Computed values

Formula & Case & Theory & Remark & Result \\
\hline
amorphous InZnO_x (In/Zn = 2/1) & Zn atom (bonded to 5 O at 1.92 to 2.11 Å), defect-free, melt-quenched sample 1 & LAK on r2SCAN geometries & such values missed their lab check; a learned potential made the glass & ⁶⁷Zn quadrupole coupling C_Q (eQV_zz/h) -5.5 MHz \\
amorphous oxide with a metal composition of In:Ga:Zn = 3:1:2 & Zn atom (bonded to 4 O; 3.62 Å from the defect) at interstitial H (charge +1; as a hydroxyl; nearest metals Zn at 2.4 Å, In at 2.7 Å, In at 2.7 Å, In at 2.7 Å and Ga at 3.4 Å) & LAK on r2SCAN geometries & such values missed their lab check; a learned potential made the glass & ⁶⁷Zn quadrupole coupling C_Q (eQV_zz/h) 20.2 MHz \\
amorphous In-Ga-Zn oxide (In:Ga:Zn = 1:1:2) & Zn atom (bonded to 4 O at 1.96 to 2.05 Å), defect-free, quenched sample 5 & HSE06 on r2SCAN geometries & such values missed their lab check; a learned potential made the glass & ⁶⁷Zn quadrupole coupling C_Q (eQV_zz/h) 22.7 MHz \\
amorphous InGaZnO4 (cooled at 3 K/ps) & Zn atom (bonded to 5 O; 3.68 Å from the defect) at interstitial H (charge +1; as a hydroxyl; nearest metals In at 2.6 Å, Zn at 2.6 Å, In at 2.6 Å, Ga at 2.7 Å and Zn at 2.9 Å) & LAK on r2SCAN geometries & such values missed their lab check; a learned potential made the glass; includes a lasting rearrangement of the glass & ⁶⁷Zn quadrupole coupling C_Q (eQV_zz/h) 14.2 MHz \\
amorphous InZnO_x (In/Zn = 1/3) & Zn atom (bonded to 3 O at 1.86 to 1.97 Å), defect-free, melt-quenched sample 1 & HSE06 on r2SCAN geometries & such values missed their lab check; a learned potential made the glass & ⁶⁷Zn quadrupole coupling C_Q (eQV_zz/h) 56.1 MHz \\
amorphous oxide with a metal composition of In:Ga:Zn = 5:1:6 & Zn atom (bonded to 4 O; 3.40 Å from the defect) at an O vacancy (charge 0; the missing O was bonded to 2 In and 1 Ga; nearest metals Ga at 1.5 Å, In at 1.8 Å, Zn at 3.2 Å, In at 3.3 Å and Zn at 3.4 Å) & r2SCAN & such values missed their lab check; a learned potential made the glass; includes a lasting rearrangement of the glass & ⁶⁷Zn quadrupole coupling C_Q (eQV_zz/h) -18.0 MHz; asymmetry parameter of the nuclear quadrupole interaction 0.46 \\
amorphous oxide with a metal composition of In:Ga:Zn = 4:2:3 & Zn atom (bonded to 4 O at 1.92 to 2.05 Å), defect-free, melt-quenched sample 4 & r2SCAN with semicore states & such values missed their lab check; a learned potential made the glass & ⁶⁷Zn quadrupole coupling C_Q (eQV_zz/h) 26.8 MHz \\
amorphous oxide with a metal composition of In:Ga:Zn = 2:1:2 & Zn atom (bonded to 5 O at 1.94 to 2.47 Å), defect-free, melt-quenched sample 1 & r2SCAN & such values missed their lab check; a learned potential made the glass & ⁶⁷Zn quadrupole coupling C_Q (eQV_zz/h) 43.7 MHz; asymmetry parameter of the nuclear quadrupole interaction 0.16 \\
amorphous In-Ga-Zn oxide (In:Ga:Zn = 1:1:4) & Zn atom (bonded to 4 O; 2.51 Å from the defect) at an O vacancy holding one H (charge -1; as H on metal; the missing O was bonded to 4 Zn; nearest metals Zn at 1.5 Å, Zn at 1.7 Å, In at 2.1 Å, Zn at 2.7 Å and Zn at 3.3 Å) & r2SCAN & such values missed their lab check; a learned potential made the glass; it may ionize in a larger cell; metals trap two of the electrons, and in HSE06 such forms are almost never as stable as charge +1 & ⁶⁷Zn quadrupole coupling C_Q (eQV_zz/h) 21.8 MHz; asymmetry parameter of the nuclear quadrupole interaction 0.84 \\
amorphous In-Ga-Zn oxide (In:Ga:Zn = 1:3:2) & Zn atom (bonded to 4 O; to 3 O without the defect; 3.20 Å from the defect) at an O vacancy (charge +2; the missing O was bonded to 3 Ga; nearest metals Ga at 2.3 Å, Ga at 2.6 Å, Ga at 2.8 Å, Ga at 2.8 Å and Zn at 2.9 Å) & r2SCAN & such values missed their lab check; a learned potential made the glass & ⁶⁷Zn quadrupole coupling C_Q (eQV_zz/h) 37.6 MHz; asymmetry parameter of the nuclear quadrupole interaction 0.35 \\
amorphous Ga-Zn oxide (Ga:Zn = 1:2) & Zn atom (bonded to 4 O at 1.93 to 2.02 Å), defect-free, quenched sample 1 & LAK on r2SCAN geometries & such values missed their lab check; a learned potential made the glass & ⁶⁷Zn quadrupole coupling C_Q (eQV_zz/h) 16.2 MHz \\
amorphous GaZnO_x (Ga/Zn = 1/5) & Zn atom (bonded to 4 O at 1.95 to 2.06 Å) (the lower in coupling of 2 such), defect-free, melt-quenched sample 2 & HSE06 on r2SCAN geometries & such values missed their lab check; a learned potential made the glass & ⁶⁷Zn quadrupole coupling C_Q (eQV_zz/h) -21.0 MHz \\